| formula | symmetry | system | functional | remark | result |
|---|---|---|---|---|---|
| amorphous In-Ga mixed oxide with a molar In-to-Ga ratio of 3:1 | - | O vacancy (charge +1) | HSE06 on r2SCAN geometries | not checked against measurements; a learned potential made the glass; such forms are almost never the stable ones; most sites may ionize in a larger cell | standard deviation of the whole ESR pattern from In, Ga and H hyperfine splittings (mean over 16 sites) 162.5 mT; standard deviation of the whole ESR pattern from In, Ga and H hyperfine splittings (lowest of 16 sites) 64.6 mT; standard deviation of the whole ESR pattern from In, Ga and H hyperfine splittings (highest of 16 sites) 610.6 mT; scatter (1σ) of the standard deviation of the whole ESR pattern from In, Ga and H hyperfine splittings (over 16 sites) 141.9 mT |
| Br-adsorbed InP(110) (θ = 10.9 Br/nm², initially adsorbate-free surface) | - | removal of one surface atom as PBr3(g), 1.47 nm^2 surface supercell | rev-vdW-DF2//r2SCAN+rVV10 | not checked against measurements; a rebuilt layer, which a real surface needn't reach; an upper bound | removal energy (at the easiest site found, with any ligands taken from the surface) 2.62 eV |
| CaF2 | Fm-3m, no. 225 | Rh-for-Ca substitution (Rh_{Ca}) | HSE06 | a further charge may be stable; the carriers may be the host's own; a charge may not be stable | highest stable charge 3 e |
| amorphous Ga-Zn oxide (Ga:Zn = 1:5) | - | Zn atom (bonded to 3 O; to 4 O without the defect; 1.43 Å from the defect) at an O vacancy with one H 2.6 Å away (charge -1; as H on metal; the missing O was bonded to 1 Ga and 2 Zn; the metals nearest to the vacant site are Zn at 1.4 Å, Zn at 1.5 Å, Zn at 1.8 Å, Ga at 2.5 Å and Zn at 2.9 Å) | r2SCAN | such values missed their lab check; a learned potential made the glass; it may ionize in a larger cell; metals trap two of the electrons, and in HSE06 such forms are almost never as stable as charge +1 | quadrupole coupling C_Q of ⁶⁷Zn -19.5 MHz; field-gradient asymmetry η 0.84 |
| wurtzite ZnO | P6_3mc, no. 186 | Li–Ag complex (Li_{Zn}–Ag_{Zn}), most favourable atomic arrangement for each defect charge | DD-r2SCAN | the pair may not be bound; not checked against measurements | relaxation volume (charge -2, Fermi level at the valence band top) 3.7 Å³; relaxation volume (charge -2, Fermi level at the conduction band bottom) -1.3 Å³; slope of the formation energy with tensile biaxial strain in the (001) plane (charge -2, Fermi level at the valence band top) -28 meV/%; slope of the formation energy with tensile strain under uniaxial stress along [100] (charge -2, Fermi level at the valence band top, minimum over orientations) -8 meV/%; slope of the formation energy with tensile strain under uniaxial stress along [100] (charge -2, Fermi level at the valence band top, maximum over orientations) -6 meV/% |
| the reaction PtF6* → PtF5* + F* on Si-terminated PtSi(011) (axes b < a < c) precovered with 5.1 F per nm² | - | 1.58 nm² cell | harmonic transition-state theory on rev-vdW-DF2 | this method missed its lab check on clean surfaces' barriers; the surface itself rearranges; an adsorbed state may be short-lived; the barrier may be too high, as the path starts above the reactants' lowest state; the layer rearranges into a higher form than its reference, and a lower one may exist; a lower path, on which other bonds change too, may exist; may be too fast, as any rise to the separated fragments isn't counted; further bonds break past the saddle | log10 of the forward rate constant in s⁻¹ (200 °C) 8.4; log10 of the forward rate constant in s⁻¹ (300 °C) 9.3; log10 of the forward rate constant in s⁻¹ (400 °C) 9.9 |
| bimolecular gas-phase exchange HfH2I2 + SiH4 → HfH3I + SiH3I | - | - | CCSD(T)//ωB97X-D3(BJ) | not checked against measurements | reaction enthalpy at 298 K 135.1 kJ/mol |
| Al(C2H5)3(ads) → Al(C2H5)2(ads) + C2H5(ads) on the Al-terminated (110) surface of Al3Ta at a N(CH3)2 precoverage of 2.9 nm⁻² | - | cell cross-section 1.4 nm^2 | optB88-vdW//rev-vdW-DF2 | the same calculation in rev-vdW-DF2 missed its lab check on clean surfaces' barriers; the layer rearranges into a higher form than its reference, and a lower one may exist; any barrier to entering the layer is left out | energy of the transition state relative to the gas-phase reactant -0.59 eV |
| SiH3SiH2 on Co/Si-terminated CoSi(100) with 3.4 preadsorbed CO per nm² | - | cell cross-section 1.17 nm^2 | RPBE//rev-vdW-DF2 | the same calculation in rev-vdW-DF2 missed its lab check on clean surfaces | formation energy (against SiH4(g) and H2(g)) -1.50 eV; change in adsorption energy from the clean surface (positive if weaker) 0.01 eV |
| Aurivillius-phase SrBi2Ta2O9 | Cmc2_1, no. 36 | Si-for-Sr substitution (Si_{Sr}) | r2SCAN | - | distance from the Si atom to its nearest neighbour, O (charge +2) 1.65 Å; displacement of the Si atom from the lattice site (charge +2) 1.04 Å; distance from the Si atom to its nearest neighbour, O (charge 0) 1.77 Å; displacement of the Si atom from the lattice site (charge 0) 0.81 Å |
| amorphous In-Ga mixed oxide with a molar In-to-Ga ratio of 1:2 | - | Ga atom (bonded to 4 O at 1.82 to 1.92 Å), quenched sample no. 8, free of defects | LAK on r2SCAN geometries | such values missed their lab check; a learned potential made the glass | quadrupole coupling C_Q of ⁷¹Ga -14.9 MHz |
| zinc-blende GaP | F-43m, no. 216 | vacancy-assisted diffusion of substitutional Sc on Ga sites, path: the lowest for long-range travel, charge -3 | r2SCAN | a rival form or path lies close; not checked against measurements | migration barrier at a hydrostatic volume change of -1.5% 2.122 eV; migration barrier at a hydrostatic volume change of +1.5% 2.140 eV; migration barrier at -2% biaxial strain in the (001) plane in the most favourable orientation 1.989 eV; migration barrier at +2% biaxial strain in the (001) plane in the most favourable orientation 2.034 eV; migration barrier at -1% strain under uniaxial stress along [110] in the most favourable orientation 2.074 eV; migration barrier at +1% strain under uniaxial stress along [110] in the most favourable orientation 2.105 eV |
| H interstitial in amorphous In-Sn-O (In:Sn = 5:1) | - | charge +1, H bonded to an O whose In neighbours lie at 2.11, 2.35, 2.43 Å, next O at 1.76 Å from the H | r2SCAN | a learned potential made the glass; this method's wavenumbers just missed their lab check | harmonic O-H stretch wavenumber 3158 cm-1; O-H bond length 0.993 Å; Bader charge of H 0.60 e |
| O vacancy close to the Ge(001)/GeO2 interface | - | 1.9 Å into the amorphous GeO2 from interface 1, total charge 0, reaction: Ge-Ge + H2O → Ge-OH + H-Ge | HSE06 + transition-state theory with a kT/h prefactor | one path at one site in one model; may include a change elsewhere in the stack; more than one step, with one saddle converged; the products have a lower arrangement; not checked against measurements | log10 of the zero-point-corrected reverse rate per second (at 125 °C) -0.7; log10 of the zero-point-corrected reverse rate per second (at 400 °C) 5.1 |
| the reaction Al(CH3)3* → Al(CH3)2* + CH3* on Al-terminated γ-TiAl(110) precovered with 4.4 N(CH3)2 per nm² | - | 1.37 nm² cell | RPBE//rev-vdW-DF2 | an adsorbed state may be short-lived; it may split as it lands; the saddle has no imaginary mode on a rigid slab; the layer rearranges into a higher form than its reference, and a lower one may exist; the reactant is unbound in this method, so this means little | activation barrier from the adsorbed reactant 2.57 eV |
| F in-diffusion at Si/Ti-terminated TiSi(210) | - | axes b < c < a, the most weakly bound atom of an adsorbed layer of 10.3 F atoms/nm² (10 per cell), with the others left on the surface, from its most stable site on the surface to that up to 2.15 Å deep | RPBE on rescaled rev-vdW-DF2 geometries | not checked against measurements; metastable, as a structure with a displaced host atom lies lower | overall barrier (without zero-point energy) 2.49 eV |
| clean Mo(110) | - | band of the symmetric Mo-N stretch of NH bonded to C and two Mo (mixed with the skeletal bend at C bonded to two C, Mo and N; one mode per cell) at the reacting site after the step aniline → NHPh* + H* (aniline dissociates at a bond to H), supercell cross-section 1.1 nm² | rev-vdW-DF2 | the product may have lower forms | mean length of the stretching bonds 2.231 Å |
| Ta4N3 | I4/mmm, no. 139 | Mo-for-Ta substitution (Mo_{Ta}), vacancy-ordered rock-salt structure, lowest-energy inequivalent site | RPBE on r2SCAN geometries | not checked against measurements | solution energy (against bulk Mo and bulk Ta) 0.98 eV |
| SiO2(101) surface (α-cristobalite) bearing 4.9 OH/nm² as single silanols | - | reaction O-V(NEtMe)3* → O-VH(NEtMe)2* + MeN=CHMe (β-hydride elimination; following O-H* + V(NEtMe)4 → O-V(NEtMe)3* + HNEtMe; the grafted V is bonded to one O of the surface), periodic surface cell, 1.63 nm² | HSE06-D3(BJ)//r2SCAN+rVV10 | not checked against measurements | activation barrier 1.96 eV; reverse barrier (from the adsorbed products) 0.60 eV; overall barrier (largest rise from any state to a later one, desorption included) 2.24 eV |
| slab of Ge(111) whose top-layer atoms are each capped with one Br | - | etch step (*Ge)3GeBr + HF(g) → (*Ge)2GeBrF + *GeH (HF breaking the Ge-Ge back bond), supercell cross-section 1.25 nm² | RPBE//r2SCAN+rVV10 | not checked against measurements; other bonds change too; the product probably lies well above its usual form | reaction energy (from the separated reactants to the product) 2.06 eV |
| β-Ga2O3 | - | Sn–Be complex (Sn_{Ga}–Be_{Ga}), charge +1, spin 1/2, on the Ga site with 4 O at a mean 1.84 Å and the Ga site with 6 O at a mean 2.00 Å, about Cs symmetry, nucleus: Sn with 6 O at 2.02 to 2.09 Å, part of the defect, 3.58 Å from the atom with the most spin | DD-PBE0 on HSE06 geometries | the isotropic part lacks core polarization | isotropic ¹¹⁹Sn hyperfine coupling a 0.41 MHz; axial ¹¹⁹Sn hyperfine coupling b (A∥ = a + 2b) -0.59 MHz |
| a single Mo adatom at a B step (with a triangular microfacet) of Co(0001) | - | - | transition-state theory on r2SCAN+rVV10 with RPBE's prefactor | this method missed its lab check on barriers | rate per path of descending the step by a hop (25 °C) 2600 s⁻¹; rate per path of descending the step by a hop (100 °C) 190000 s⁻¹; rate per path of descending the step by a hop (250 °C) 2.4e+07 s⁻¹; rate per path of descending the step by a hop (400 °C) 3.6e+08 s⁻¹ |
| the reaction Ir(acac)3* → Ir(acac)2* + acac* on Ir(111) precovered with 3.7 CH3 per nm² | - | 1.61 nm² cell, acac: acetylacetonate | RPBE//rev-vdW-DF2 | any barrier to entering the layer is left out; DFT didn't follow the whole path | energy of the transition state relative to the gas-phase reactant 4.95 eV |
| reaction CoCp(CO)2* → Co(CO)2* + (Cp)* on Si-terminated CoSi2(111) precovered with 6.1 Co per nm² | - | cell cross-section 1.49 nm^2 | harmonic transition-state theory on optB88-vdW//rev-vdW-DF2 | the same calculation in rev-vdW-DF2 missed its lab check on clean surfaces' barriers; an adsorbed state may be short-lived; it may split as it lands; may be too fast, as any rise to the separated fragments isn't counted; DFT didn't follow the whole path | log10 of the forward rate constant in s⁻¹ (200 °C) 4.8; log10 of the forward rate constant in s⁻¹ (300 °C) 6.4; log10 of the forward rate constant in s⁻¹ (400 °C) 7.5 |
| clean monoclinic ZrO2(-111) slab | - | C atom (in C9H21O3Ti; bonded to H, O and 2 C; one of 3 alike) of reacted Ti(OiPr)4 (split into C9H21O3Ti (on O and Zr) and C3H7O (on Zr)), adsorbate coverage of 0.56 per nm² | HSE06 ΔSCF on r2SCAN+rVV10 geometries | its lab check passed, but had no case like this; other products may be lower | core-level C 1s binding energy (from the vacuum level of the adsorbate-free surface, calibrated to one measured line) 291.64 eV |
| β-Si3N4(0001) with 6.0 NH2/nm² and 6.0 NH/nm² | - | band of the antisymmetric N-H stretch of weakly hydrogen-bonded NH2 bonded to Hf and Si (one mode per cell) at the reacting site before the step N-Hf(NH2)(NMe2)2* + NH3 → N-Hf(NH2)2(NMe2)* + HNMe2 (earlier: Hf(NMe2)4 binds at N-H and loses NMe2 as HNMe2, then NH3 replaces the grafted group's NMe2 with NH2, releasing HNMe2), supercell cross-section 1.5 nm² | PBEsol | such values missed their lab check in r2SCAN+rVV10 | harmonic wavenumber 3446 cm-1 |
| amorphous Hf2Si2O5N2 | - | reaction Hf-O + NH3 → Hf-NH2 + H-O of one molecule with one Hf-O bond, at one 2.02 Å bond picked for a low transition state, with the attacked Hf bonded to 6 O, and the leaving O to 2 Hf at an angle of 104° to the bond | r2SCAN on r2SCAN+rVV10 geometries | not checked against measurements; a learned potential made the glass; other bonds change too; the search is unsure in glasses with a metal; includes a lasting rearrangement of the glass | energy of the molecule beside the bond before it reacts (relative to the free gas and the empty glass) -0.21 eV |
| Sb2Te3 | - | recoiling Sb atom, tetradymite structure, bonded to 6 Te, 140-atom cell at 0 K, at r2SCAN+rVV10's lattice, kicked along [-0.38 -0.62 1 0.15], 31° from pointing at a bonded neighbour, on a line that passes 1.5 Å from the Te atom 2.6 Å ahead, one trajectory after a recoil of 7.57 eV | r2SCAN molecular dynamics | - | potential energy over the perfect crystal's (at 866.24 fs) 2.65 eV; potential energy over the perfect crystal's (at 1293.74 fs) 2.46 eV |
| additional O atom in a-Pd80Si20 | - | in one cell, at the most stable site, with nearby atoms Si 1.66, Pd 2.23, Pd 2.27, Pd 2.44 Å away | r2SCAN | a learned potential made the glass | Bader charge of O -1.30 e; rough partial volume of O 8.1 Å³; largest displacement of a host atom (one of Pd) 0.37 Å |
| amorphous In-Ga mixed oxide with a molar In-to-Ga ratio of 1:1 | - | Ga atom (bonded to 4 O; 2.42 Å from the defect) at interstitial H (charge +1; as a hydroxyl; nearest metals Ga at 2.4 Å, In at 2.6 Å, In at 2.6 Å, In at 2.7 Å and In at 2.9 Å) | r2SCAN | not checked against measurements; a learned potential made the glass; without the cell's charged background, about 0.2 eV higher per unit of positive charge; with the core hole its sign may differ | initial-state Ga 1s binding-energy shift (relative to its element's mean in the defect-free film) 0.14 eV; initial-state Ga 1s binding-energy shift (relative to the same atom without the defect) 0.27 eV |
| FeSi-type RuSi | P2_13, no. 198 | interstitial Pd (Pd_{i}) | HSE06 | an unsure finite-size correction; a lower state may be missing; this method missed its lab check on levels | zero phonon line (hole capture at charge -1) 0.38 eV; relaxation energy (hole capture at charge -1) 0.09 eV; emission peak if radiative (hole capture at charge -1) 0.29 eV; emission width at 300 K (hole capture at charge -1) 0.16 eV |
| Ti(0001) with 3.4 Br per nm² on its terrace | - | etch step *TiBr2 + *Br → TiBr3(g) (the Ti is an adatom, and takes Br from the terrace), 1.19 nm² cell | transition-state theory on RPBE//r2SCAN+rVV10 | not checked against measurements; a higher saddle may lie on the way; its electronic state is in doubt; r2SCAN+rVV10's magnetism here may be an artefact; the products lie above the transition state | log10 of the rate constant of crossing the barrier in s⁻¹ (25 °C) 10.9; log10 of the rate constant of crossing the barrier in s⁻¹ (250 °C) 11.7; log10 of the rate constant of crossing the barrier in s⁻¹ (600 °C) 12.1 |